Q: What does r2SCAN+rVV10 give for C16H11ClOSe (P-1)?
A: The elastic constant (C11) is 19.4 GPa, the elastic constant (C12) is 8.2 GPa, the elastic constant (C13) is 6.3 GPa, the elastic constant (C22) is 15.8 GPa, the elastic constant (C23) is 10.8 GPa and the elastic constant (C33) is 26.0 GPa.